First-principles data

With N12, we obtain for a neutral Ba vacancy in BaSrSiO4 in P21/m (28-atom cell) a total magnetic moment per cell of 2 Bohr magnetons and a largest local spin magnetic moment μ_spin of 0.445 Bohr magnetons.

With DFT (LDA), we obtain for a neutral vacant O site (next to 1 In, 1 Mo and 1 Sb) in MoIn₂SbO₈ in Cmmm, No. 65 (supercell size: 24 atoms) (remark: not the ground state; doubtful) a total magnetic moment per cell of 0.186 Bohr magnetons and a largest local spin magnetic moment μ_spin of 0.106 Bohr magnetons.

With DFT (r2SCAN), we obtain for Mn₃Al₈CdSi in P1, No. 1 (pair in the close arrangement) (remark: doubtful: the moment doesn't fit the electron count, so bands are partly filled on this k-mesh) a total magnetic moment per cell of 10.7 Bohr magnetons and a largest local spin magnetic moment μ_spin of 2.180 Bohr magnetons.

Calculations on a neutral vacant Cs site in CsCl₂ in P1̄, No. 2 (supercell size: 30 atoms) with DFT (LDA) yield a total magnetic moment per cell of 0.999 Bohr magnetons and a largest local spin magnetic moment μ_spin of 0.307 Bohr magnetons.